[r2SCAN with spin–orbit coupling] Ca2CeO4 (space group Pbam, orthorhombic): E_g (r2SCAN+SOC) = 2.37 eV
[r2SCAN with spin–orbit coupling] C10H13NaO9 (space group P-1): E_g (r2SCAN+SOC) = 5.37 eV
[r2SCAN with spin–orbit coupling] C16H16BrNO2 (space group P-1, triclinic): E_g (r2SCAN+SOC) = 3.32 eV
[r2SCAN with spin–orbit coupling] C5H8ClNO3 (space group P212121, orthorhombic): E_g (r2SCAN+SOC) = 4.81 eV
[r2SCAN with spin–orbit coupling] V2O5 (vanadia) (space group P21/c, monoclinic): E_g (r2SCAN+SOC) = 2.08 eV [expt.: V2O5 (Pmmn): band gap 2.3 eV]
[r2SCAN with spin–orbit coupling] CaGeO5Pb (space group C2/c, monoclinic): E_g (r2SCAN+SOC) = 2.05 eV
[r2SCAN with spin–orbit coupling] Br8CdK3Rb3 (space group R-3m, rhombohedral): E_g (r2SCAN+SOC) = 3.97 eV
[r2SCAN with spin–orbit coupling] F21H3Rb2Ti4 (space group P-1, triclinic): E_g (r2SCAN+SOC) = 5.20 eV
[r2SCAN with spin–orbit coupling] N2SeTe2Y4 (space group C2/m, monoclinic): E_g (r2SCAN+SOC) = 0.70 eV
[r2SCAN with spin–orbit coupling] FHNaO4PSn (space group Pnma, orthorhombic): E_g (r2SCAN+SOC) = 3.85 eV
[r2SCAN with spin–orbit coupling] N2Sn (space group Pa-3, cubic): E_g (r2SCAN+SOC) = 1.59 eV
[r2SCAN with spin–orbit coupling] HfTiIr2Sb2 (space group Pm): E_g (r2SCAN+SOC) = 1.05 eV
[r2SCAN with spin–orbit coupling] C6CoK3N6 (space group P21/c, monoclinic): E_g (r2SCAN+SOC) = 4.82 eV
[r2SCAN with spin–orbit coupling] MgSnO3 (magnesium metastannate) (space group Pnma, orthorhombic): E_g (r2SCAN+SOC) = 3.04 eV [expt.: MgSnO3 (phase not stated): optical gap 3.38 eV (film, direct allowed, spray-deposited from 1:1 Mg:Sn solution, annealed at 500 C, Tauc plot)]
[r2SCAN with spin–orbit coupling] BaPdS2 (space group Cmcm, orthorhombic): E_g (r2SCAN+SOC) = 0.32 eV
[r2SCAN with spin–orbit coupling] O3Tl4 (space group P21/m, monoclinic): E_g (r2SCAN+SOC) = 0.88 eV